Calculated properties

| Compound | Case | Method | Remark | Free-surface segregation energy from an interstitial site in bulk Al (negative if bound) (solute on the Al fracture surface) [eV] |
|---|---|---|---|---|
| H at the coincidence interface of Al(111) with Al2-terminated α-Al2O3(0001) | Γ = 1/0.83 atoms/nm², 3:1 interface supercell, twisted by 30°, Al2O3 lattice strained 2.8% and 2.8% | r2SCAN | not checked against measurements; an idealized interface, with no sites tried inside the Al2O3; the interface's composition is only metastable; the fracture surfaces are metastable; may not be fully relaxed; the host has moments that may be an artifact; the conductor would break within itself first | -0.57 |